Calculated properties

With r2SCAN meta-GGA, we obtain for an In atom (bonded to 5 O; 2.81 Å from the defect) at interstitial H (charge +1; as a hydroxyl; nearest metals Ga at 2.7 Å, In at 2.7 Å, In at 2.8 Å, In at 2.9 Å and In at 3.0 Å) in amorphous indium gallium zinc oxide with an atomic ratio of In:Ga:Zn = 4:1:1 (remark: such values missed their lab check, which had only other elements; a learned potential made the glass; includes a lasting rearrangement of the glass; the sign means little, as η is near 1) a ¹¹⁵In quadrupole coupling C_Q (eQV_zz/h) of 209 MHz and an EFG asymmetry parameter η of 0.91.
Calculations on GaSb (gallium(III) antimonide) in F-43m, cubic ([111] tensile deformation with full transverse and shear relaxation) with r2SCAN meta-GGA (remark: past the first instability in r2SCAN) yield a ΔV/V0 at 15% tensile strain of 11.7 %, a ΔV/V0 at 16% tensile strain of 12.7 %, a ΔV/V0 at 17.5% tensile strain of 14.2 % and a ΔV/V0 at 20% tensile strain of 16.9 %.
Calculations on the aqueous conversion of [Co(C3H4N2)2(OH)(H2O)3]⁺ (octahedral, quartet, ligand bound by 2 ring N, protonated at ring N ×2) to [Co(C3H3N2)(C3H4N2)(H2O)4]⁺ (octahedral, quartet, ligand bound by 2 ring N, protonated at ring N) (balanced by liquid water; ligand, in any protonation state: pyrazole) with ωB97M-V/SMD//B3LYP-D4 with no outer waters (remark: not checked against measurements) yield a standard Gibbs free energy change at 25 °C of -0.9 kJ/mol.
Calculations on CH3O(ads) on CH3-precovered Ru(0001) with a CH3 areal density of 5.9 × 10^14 cm⁻² (supercell area of 1.02 nm²) with rev-vdW-DF2 yield a net Bader charge of the adsorbate of -0.53 e, a work function change upon adsorption, ΔΦ of 0.10 eV and a harmonic ν_max of the adsorbate of 2962 cm-1.
Calculations on the Mg_{Hf}–H_{i} pair in HfO2 (hafnium dioxide) in Pca2_1, orthorhombic (charge 0, spin 1/2, about C1 symmetry, nucleus: O with 3 Hf at 2.05 to 2.15 Å, 2.76 Å from the atom with the most spin) with r2SCAN on HSE06 geometries (remark: this charge is never the stable one; the electron may be partly the host's own; in a test radical the isotropic part was over 25% off the all-electron value) yield an isotropic hyperfine parameter a for ¹⁷O of -6.36 MHz and an anisotropic ¹⁷O hyperfine coupling constant b (A∥ = a + 2b) of -4.92 MHz.
With rev-vdW-DF2//r2SCAN+rVV10, we obtain for O2 adsorbed on hydroxylated monoclinic ZrO2(001) with 7.5 × 10¹⁴ bridging OH per cm² (non-dissociative adsorption, θ = 0.93 nm⁻²) (remark: not checked against measurements) a binding energy to the surface (negative if bound) of -0.14 eV.
Calculations on the Ge_{Si}–Si_{C} pair in 4H-carborundum in P6_3mc, hexagonal (hk configuration, Si(h) and C(k) sites, total magnetic moment 1 μ_B for q = +1 and 0 μ_B for q = 0) with DD-r2SCAN (remark: the same atoms are lower as another defect; such values missed their lab check) yield an Eem for electron capture at q = +1 (vertical, if radiative) of 2.72 eV, an optical ionization energy (vertical) for electron detrapping from charge 0 of 3.38 eV, a vertical emission energy for radiative capture of a hole by the defect in charge state 0 of 0.12 eV and a Franck-Condon photoionization energy for hole release from charge +1 of 0.78 eV.
Calculations on a W atom (in F3W; bonded to 3 F, and to 3 N of the surface) of the adsorbed product of the step WF5* → WF4* + F* (earlier: WF6 dissociates at its bond to F) on bare β-Si3N4(0001) (coverage 0.67 per nm²) with HSE06 ΔSCF on r2SCAN+rVV10 geometries (remark: its lab check passed, but had no case like this; the surface is metastable, as it has a lower form; its calibration, in a metal, may not carry over; the product may have lower forms; less sure, as electrons probably drifted into a level that the hole pulls down; less sure for a transition metal in a compound) yield a W 4f7/2 binding energy (referenced to the vacuum level of the adsorbate-free surface, calibrated to one measured line) of 41.32 eV.